Simulation summary

formula	symmetry	system	method	remark	result
ScV2B6	P6/mmm, no. 191	neutral Sc-on-vanadium antisite defect, periodic cell with 27 atoms	MVS	-	mean density of states in a window of roughly ±0.4 eV centred on E_F 0.238 states/eV per atom
Rh2Al3	P-3m1, no. 164	-	LDA	-	mean density of states in a window of roughly ±0.4 eV centred on E_F 0.513 states/eV per atom
Ru2NiB2	P4/mbm, no. 127	neutral interstitial H atom, periodic cell with 40 atoms	HSE06	-	mean density of states in a window of roughly ±0.4 eV centred on E_F 0.412 states/eV per atom
TaMo3S6Se2	P-6m2, no. 187	As-for-S substitution (site 3 of 3), substituted fraction x = 1/18	HSE03	-	mean density of states in a window of roughly ±0.4 eV centred on E_F 0.257 states/eV per atom
WCr	Pm-3m	V substituting for W, 25% V	r2SCAN	-	mean density of states in a window of roughly ±0.4 eV centred on E_F 0.533 states/eV per atom
Ca2AgGa3Al4	C222	Hg substituting for Ga (4-fold site), 1 in 9	HSE06	-	mean density of states in a window of roughly ±0.4 eV centred on E_F 0.243 states/eV per atom
VCo3	Pm-3m	Au substituting for V, 1 in 8	rev-vdW-DF2	-	mean density of states in a window of roughly ±0.4 eV centred on E_F 1.222 states/eV per atom
Y3Zr2N4	P-3m1	-	r2SCAN+SOC	-	mean density of states in a window of roughly ±0.4 eV centred on E_F 0.381 states/eV per atom
CoPd12In3	P4/mmm, no. 123	neutral Pd vacancy (site 3 of 5), periodic cell with 32 atoms	PBEsol	-	mean density of states in a window of roughly ±0.4 eV centred on E_F 0.903 states/eV per atom; spin polarisation in the vicinity of the Fermi level -21.04 %; net spin magnetic moment per cell 5.99 μ_B; max. atomic spin moment m_s 2.063 μ_B
V15Rh	Pm-3m, no. 221	neutral interstitial C atom, periodic cell with 32 atoms	PBEsol	-	mean density of states in a window of roughly ±0.4 eV centred on E_F 1.206 states/eV per atom
ZrRhPdAl	I-4m2, no. 119	neutral Zr-on-Rh antisite defect, periodic cell with 32 atoms	PBEsol	doubtful: the average over energy may be far from the value at the Fermi level itself, and can even change the other way	mean density of states in a window of roughly ±0.4 eV centred on E_F 0.553 states/eV per atom
TiW7	P-4m2, no. 115	-	HSE12s	-	mean density of states in a window of roughly ±0.4 eV centred on E_F 0.544 states/eV per atom
PuRuB4	Cmmm, no. 65	W-for-Pu substitution, substituted fraction x = 1/4	r2SCAN	not the ground state	mean density of states in a window of roughly ±0.4 eV centred on E_F 0.415 states/eV per atom; spin polarisation in the vicinity of the Fermi level 33.42 %; net spin magnetic moment per cell 13.21 μ_B; max. atomic spin moment m_s 4.208 μ_B
Hf6N5	C2/m, no. 12	neutral interstitial H atom, periodic cell with 33 atoms	HSE06	-	mean density of states in a window of roughly ±0.4 eV centred on E_F 0.284 states/eV per atom
FePd2Ni	P2/m	-	EV93	-	mean density of states in a window of roughly ±0.4 eV centred on E_F 0.945 states/eV per atom; spin polarisation in the vicinity of the Fermi level -64.56 %; max. atomic spin moment m_s 3.084 μ_B
Hf5Pt3	P63/mcm, no. 193	-	MS-PBEl	-	mean density of states in a window of roughly ±0.4 eV centred on E_F 0.847 states/eV per atom
Ca3Mg2Al7	C2/m, no. 12	-	HSE06	-	mean density of states in a window of roughly ±0.4 eV centred on E_F 0.350 states/eV per atom
TiNbMo14	Cmmm, no. 65	neutral Mo vacancy (site 1 of 6), periodic cell with 32 atoms	vdW-DF3-opt2	-	mean density of states in a window of roughly ±0.4 eV centred on E_F 0.712 states/eV per atom
La3Ag2Al7	R-3m, no. 166	neutral La vacancy (20-fold site), periodic cell with 48 atoms	HSEsol	-	mean density of states in a window of roughly ±0.4 eV centred on E_F 0.365 states/eV per atom
Zr5Pb3O	P63/mcm, no. 193	N-for-O substitution, substituted fraction x = 1/4	r2SCAN	-	mean density of states in a window of roughly ±0.4 eV centred on E_F 0.529 states/eV per atom
PdAg2	Pnma, no. 62	-	LDA	-	mean density of states in a window of roughly ±0.4 eV centred on E_F 0.366 states/eV per atom
ZrNi5Pt3	Imm2	-	r2SCAN	-	mean density of states in a window of roughly ±0.4 eV centred on E_F 0.842 states/eV per atom; spin polarisation in the vicinity of the Fermi level -60.60 %; max. atomic spin moment m_s 0.740 μ_B
BaSb3	C2/m, no. 12	Ge-for-Sb substitution (3-fold site), substituted fraction x = 1/24	PBEsol	-	mean density of states in a window of roughly ±0.4 eV centred on E_F 0.228 states/eV per atom
full-Heusler MnCo2Al	-	Ga-for-Mn substitution, substituted fraction x = 1/8	BEEF-vdW	-	mean density of states in a window of roughly ±0.4 eV centred on E_F 0.736 states/eV per atom; spin polarisation in the vicinity of the Fermi level 47.61 %; net spin magnetic moment per cell 28.49 μ_B; max. atomic spin moment m_s 2.739 μ_B